Crystal  expt.  Theory  Remark  Result
film of cubic SrTiO3 (110) on monoclinic GdTaO4 (001)  -  r2SCAN+rVV10 with HSE06 band edges  4f levels left out  valence offset (film less substrate) 0.74 eV; conduction offset (film less substrate) -1.53 eV
Fd-3m CoCr2O4(100) on P4/nmm NdOCl(001)  -  r2SCAN+rVV10 with HSE06 band edges  4f levels left out  valence offset (film less substrate) 0.72 eV; conduction offset (film less substrate) -1.37 eV
film of tetragonal CdZnTe2 (100) [zincblende (110)] on tetragonal BiOF (001)  -  r2SCAN+rVV10 with HSE06 band edges  -  valence offset (film less substrate) 2.76 eV
P-3m1 PtS2(0001) on Pnma SnS(100)  -  r2SCAN+rVV10 with HSE06 band edges  -  valence offset (film less substrate) -0.65 eV; conduction offset (film less substrate) -0.68 eV
film of cubic K2Se (110) on tetragonal Bi2O2Se (103)  -  r2SCAN+rVV10 with HSE06 band edges  -  valence offset (film less substrate) -0.62 eV
film of cubic Rb2O (110) on cubic CaF2 (110)  -  r2SCAN+rVV10 with HSE06 band edges  -  valence offset (film less substrate) 5.10 eV; conduction offset (film less substrate) -1.65 eV
film of cubic GaAs (110) on tetragonal AlInP2 (100) [zincblende (110)], coincidence cell 3  the interface of GaAs with In0.5Al0.5P: valence band offset 0.62 eV (GaAs's edge is the higher), conduction band offset 0.31 eV (In0.5Al0.5P's edge is the higher)  r2SCAN+rVV10  this method missed its lab check  valence offset (film less substrate) 0.57 eV; conduction offset (film less substrate) -0.31 eV
film of rhombohedral LaAlO3 (11-20) on cubic Gd2Sn2O7 (110)  -  r2SCAN+rVV10 with HSE06 band edges  4f levels left out  valence offset (film less substrate) 1.09 eV; conduction offset (film less substrate) 1.78 eV
film of cubic GaAs (100) on tetragonal ZnSiAs2 (100), coincidence cell 3  -  r2SCAN+rVV10  not checked against measurements  valence offset (film less substrate) 0.06 eV; conduction offset (film less substrate) -0.35 eV
film of hexagonal CaTa4O11 (11-22) on trigonal BaMg2As2 (10-11)  -  r2SCAN+rVV10 with HSE06 band edges  -  valence offset (film less substrate) -3.81 eV; conduction offset (film less substrate) -0.43 eV
F-43m GaSb(110) on F-43m CuI(110)  -  r2SCAN+rVV10 with HSE06 band edges  not checked against measurements  valence offset (film less substrate) 0.97 eV; conduction offset (film less substrate) -0.97 eV
Fm-3m GeTe(111) on Fm-3m Cs2SnCl6(111)  -  r2SCAN+rVV10 with HSE06 band edges  -  valence offset (film less substrate) 3.58 eV; conduction offset (film less substrate) -0.06 eV
film of cubic NaH (100) on cubic InAs (110)  -  r2SCAN+rVV10 with HSE06 band edges  -  valence offset (film less substrate) -1.85 eV; conduction offset (film less substrate) 2.75 eV
F-43m AlAs(110) on I-42d CdSiAs2(110), fit 3  -  r2SCAN+rVV10 with dielectric-dependent hybrid r2SCAN band edges  this method missed its lab check  valence offset (film less substrate) -0.41 eV; conduction offset (film less substrate) 0.29 eV
P-3m1 La2O2Se(01-11) on Pmn21 Cu2CdGeS4(010)  -  r2SCAN+rVV10 with HSE06 band edges  -  valence offset (film less substrate) 0.24 eV; conduction offset (film less substrate) 1.80 eV
film of cubic MgO (100) on hexagonal InN (11-20)  the interface of MgO with InN: valence band offset 1.59 eV (in size, MgO(111) on InN, photoemission), conduction band offset 5.54 eV (in size, MgO(111) on InN, photoemission)  r2SCAN+rVV10 with dielectric-dependent hybrid r2SCAN band edges  this method missed its lab check  valence offset (film less substrate) -2.09 eV; conduction offset (film less substrate) 5.91 eV